Formula	Symmetry	Case	Theory	Remark	Result
excess Al atom in non-crystalline Ti35Al15N50	-	seeded in the largest open-volume sites and relaxed, site-averaged	PBEsol on r2SCAN geometries	not checked against measurements; a learned potential made the glass	solution energy relative to bulk Al 0.05 eV
adsorbed W(CO)6 on bare Pt(111)	-	coverage 0.94 per nm², reacted: split into WC5O5 (on Pt) and CO (on Pt), 1 W-C bond opened	vdW-DF2	the same calculation in r2SCAN+rVV10 missed its lab check; other products may be lower	adsorption energy of the reacted state relative to the gas-phase molecule (negative if exothermic) -1.61 eV
ordered Mg0.125Zn0.875Se	F-43m	Sb_Se center, ordered alloy, 16e Wyckoff site, 4-fold Zn coordination, average bond length 2.47 Å	DD-RSH-CAM	this method missed its lab check	maximum stable charge state 3 e; lowest stable charge state -1 e
Mg3CdTe4	P-43m	Ag on Mg's site, an ordered alloy	r2SCAN+rVV10	the spin is unsure	number of unpaired spins in charge state 0 1; number of unpaired spins in charge state -1 0.0
reactant-side complex (gas-phase oxidative addition, CuI + CH3CH2I → Cu(C2H5)I2)	-	spin multiplicity 1	PW6B95-D3(BJ)//ωB97X-D3(BJ)	not checked against measurements	ΔH(298 K) relative to separated reactants -107.0 kJ mol⁻¹
amorphous phase of In-Ga-Zn-O with 1:3:2 cation stoichiometry	-	Ga atom (neighbours O at 1.84, 1.88, 2.05 and 2.08 Å; H at 1.63 Å; nearest metal Zn at 2.89 Å; 1.63 Å from the defect) at an O vacancy holding two H (charge 0; as two H on metals; the missing O was bonded to 2 Ga and 2 Zn; nearest metals Zn at 1.9 Å, Ga at 2.0 Å, Ga at 2.1 Å, Zn at 2.4 Å and Zn at 3.4 Å)	HSE06 ΔSCF on r2SCAN geometries	not checked against measurements; a learned potential made the glass	core-electron binding energy shift ΔCEBE of Ga 2p from the Ga mean in the defect-free film -0.09 eV
clean W(110) surface	-	As atom (bonded to 3 H, and to W of the surface) of intact adsorbed AsH3, coverage 0.88 × 10¹⁴ cm⁻²	r2SCAN on r2SCAN+rVV10 geometries	at best metastable, as a reacted form is lower	As Bader charge (ground state) 0.66 e; As Bader charge (core-hole state, incl. hole charge) 0.35 e; Bader electron gain ΔN of the adsorbate in response to core ionization (overestimates the transferred charge) 0.73
gas-phase silylation reaction In(CH3)3 + Si2Cl6 → In(SiCl3)(CH3)2 + SiCl3CH3	-	-	ωB97M-V//ωB97X-D3(BJ)	not checked against measurements; a lower saddle may exist	singlet TS enthalpy at 298 K with respect to the isolated reactants (step 2 of 2) 38.3 kJ mol⁻¹